Calculated properties

ordered W₀.₅Mo₀.₅SSe, 2D slab by DFT-PBE -> ionization potential 5.46 eV
MnPO3, sheet by DFT-PBEsol (remark: not the ground state) -> ionization potential 6.76 eV
ordered GaSe₀.₅S₀.₅, 2D slab by WC (remark: doubtful) -> ionization potential 5.42 eV
ZrHf3S8, sheet, on the lattice of ZrPb3S8 by hybrid DFT (HSE06) -> ionization potential 7.25 eV
GaSe (gallium selenide), 2D slab, +1% uniaxial strain along a shortest lattice vector, other dimensions held by DFT-PBE -> ionization potential 5.79 eV
P₂Se₃, 2D slab, +1% uniaxial strain in its plane, at right angles to a shortest lattice vector by DFT-PBE (remark: doubtful: the k-points may have missed a band edge, or a crossing of bands) -> ionization potential 5.36 eV
InGaS2, sheet by DFT-PBE (remark: doubtful) -> ionization potential 6.47 eV
GaTe (gallium telluride), 2D slab, +1% uniaxial strain in its plane, at right angles to a shortest lattice vector by PBE+D3(BJ) -> ionization potential 5.30 eV
ordered PbS₀.₅Se₀.₅, 2D slab, +2% biaxial strain in its plane by hybrid DFT (HSE06) (remark: doubtful) -> ionization potential 4.82 eV
SnBiInTe4, sheet, -0.75% biaxial strain in its plane by DFT-PBE (remark: doubtful) -> ionization potential 4.78 eV
ordered SnGePI₀.₅Br₀.₅, 2D slab by hybrid DFT (HSE06) (remark: doubtful) -> ionization potential 5.46 eV
ordered BiAsSe₀.₅S₁.₅Te, 2D slab, on the lattice of Bi2Sb2SeS3Te2 by revPBE (remark: doubtful) -> ionization potential 5.77 eV
BSb, sheet by DFT-PBEsol -> ionization potential 4.57 eV
ordered Hg₀.₅Cd₀.₅Cl₂, 2D slab by DFT-PBEsol -> ionization potential 7.58 eV
ZrSe₂ (zirconium selenide), 2D slab, on the lattice of PtSe2 by DFT-PBEsol -> ionization potential 5.43 eV
HfSnSSe₃, 2D slab by HSEsol (remark: doubtful: the step to a band edge, which was taken from another method's bands, may not hold here) -> ionization potential 6.36 eV